According to r²SCAN+rVV10, the band of the torsion of CH3 bonded to N (mixed with the skeletal bend at Hf bonded to three N and O; rock of CH3 bonded to N; 2 modes per cell) at the reacting site after the step Zn-O-H* + Hf(NMe2)4 → Zn-O-Hf(NMe2)3* + HNMe2 (earlier: ZnMe2 binds at O-H and loses Me as CH4, then H2O replaces the grafted group's Me with OH, releasing CH4) on low-cristobalite SiO₂(101) (single-silanol coverage: 4.9 nm⁻²) (slab model with a cell area of 1.6 nm²) (remark: such values missed their lab check in r2SCAN+rVV10; the product may have lower forms) has an intensity-weighted band center in the harmonic approximation of 329 cm^-1 and an ω_harm (D in place of H) of 273 cm^-1.